r²SCAN gives Pb3SnSeTe3 (P4/mmm) (ε_biax = +1% in the (001) plane) an out-of-plane strain normal to (001) of -0.087 %.
TASK predicts that zinc zirconate (ZnZrO3) (R-3) (at the lattice parameters of ZnTiO3) has a calculated electronic band gap of 4.9 eV.
MS-B86bl predicts that SrCoSi (P4/nmm) has a volume per atom of 23 A^3/atom.
SevenNet-l3i5 (machine-learned potential) predicts that barium aluminum tantalate (Ba2AlTaO6) (Fm-3m) has a longitudinal wave velocity of the polycrystalline aggregate of 6.211 km/s, a transverse sound velocity vt of the polycrystalline aggregate of 3.497 km/s and a θD^el of 491.7 K.
MACE-MPA-0 (machine-learned potential) predicts that orthorhombic potassium niobate (ε_biax = +1.2% in the (001) plane) has an E_strained − E_unstrained of 3.245 meV per atom and a direction-averaged in-plane stress σip (positive for tension) of 3.102 GPa.
HSE gives rhombohedral KIO3 (R3m) (remark: without LO-TO splitting) a highest-frequency Γ mode without LO–TO splitting of 786 cm⁻¹.
PET-OMAD-S (machine-learned potential) gives AgInGa4S4Se4 (P-42m) (+0.75% [110]/[001] shear strain) a frequency of the lowest Γ-point optical mode (negative values denote imaginary frequencies) of 21.54 cm⁻¹.
rVV10 gives SnGe3O6 (R3) (at 0.5 GPa) a frequency of the lowest Γ-point optical mode (negative values denote imaginary frequencies) of 123.2 cm⁻¹.
PET-OMat-S (machine-learned potential) predicts that ScV3N4 (Cmmm) has a B0 of 274 GPa.
r2SCAN+D3(BJ) gives Te4O4Se3S (Cm) a me* of 0.25 m₀.
EAM (force field) predicts that WTaCu2 (P-6m2) has a frequency of the lowest Γ-point optical mode (negative values denote imaginary frequencies) of 38.99 cm⁻¹.
HSE gives Y3Ni2Au (P4/mmm) a volume per atom of 21 A^3/atom.
PET-OMat-S (machine-learned potential) predicts that Cr3Fe3Ir2N2 (Fmmm) has a B0 of 146 GPa.
rMS-RPBEl gives CaYAg2Ga4 (Amm2) (remark: doubtful: it includes the strain energy of another functional's geometry) a formation energy of -0.5 eV atom⁻¹.
r²SCAN predicts that Rb2BaSrI6 (R3) has a formation energy of -2.0 eV atom⁻¹.
HISS+SOC predicts that Y3Au2Ag (P4/mmm) has a calculated electronic band gap of 0.0 eV.
SevenNet-0 (machine-learned potential) gives Hf2CuPdAl2 (C2/m) (remark: without LO-TO splitting) a highest-frequency Γ mode without LO–TO splitting of 387 cm⁻¹.
r2SCAN+SOC gives VTaP2 (Pmc2_1) an average DOS within approximately ±0.2 eV of the Fermi level of 0.438 states/eV per atom.
vdW-DF2 gives MgCd4Se2Te3 (R3m) (at 6 GPa) a volume per atom of 31 A^3/atom.
GGA-PBEsol predicts that delafossite silver indium oxide (R-3m) (+2% [11-20] uniaxial strain, lateral dimensions fixed) has a mean nearest-neighbour (NN) spacing of 2.099 Å, a shortest In–neighbor distance in the first coordination shell of 2.175 Å and a maximum distance from In to its first-shell neighbors of 2.192 Å.
GGA-PBEsol gives Mg2La2Ag2SiGe3 (C2) a volume per atom of 21 A^3/atom.
HSE gives KNaPH (P3m1) a formation energy of -0.4 eV atom⁻¹.
r2SCAN+SOC predicts that LaRh2B2O (I4/mmm) (+4.5% shear strain between [110] and [001]) has a calculated electronic band gap of 0.0 eV.
PET-OMAD-S (machine-learned potential) gives NaTlCu2Te2 (P-3m1) a formation energy of -0.3 eV atom⁻¹.
N12 gives PtNi4 (I4/m) a net magnetic moment μ of 0.5 μ_B/atom.
r²SCAN gives magnesium hexafluorostannate (MgSnF6) (Fm-3m) (at 8 GPa) a volume per atom of 14 A^3/atom.
HSE gives LaAg2Al2 (I4/mmm) (ε_biax = -0.75% in the (110) plane) a frequency of the lowest Γ-point optical mode (negative values denote imaginary frequencies) of 57.06 cm⁻¹.
GGA-PBEsol gives Ba2Ru (P6_3mc) a formation energy of 0.5 eV atom⁻¹.
HSE gives Pb3GeO8 (R-3) a formation energy of -0.9 eV atom⁻¹.
DD-r2SCANH predicts that Cs2SeN2 (R-3m) has a calculated direct band gap of 2.684 eV.
r²SCAN predicts that BaMgCu2P2 (P-3m1) (+1% biaxial (11-20) strain at constant perpendicular cell length) (remark: without LO-TO splitting) has a highest-frequency Γ mode without LO–TO splitting of 263 cm⁻¹.
r²SCAN predicts that BaSr5Mg2Ag4 (I4/mmm) has an average DOS within approximately ±0.4 eV of the Fermi level of 0.769 states/eV per atom.